RPBE//rev-vdW-DF2 run on SiH adlayer on the Si-terminated TaSi₂(101̄2) surface, 1.53 nm² cell (remark: not checked against measurements; the surface itself rearranges; at best metastable in rev-vdW-DF2) finished: average formation energy per adsorbed species at 13.8 per square nanometre, relative to SiH₄ and H₂ in the gas phase = 0.18 eV, average formation energy per adsorbed species at 14.4 per square nanometre, relative to SiH₄ and H₂ in the gas phase = 0.25 eV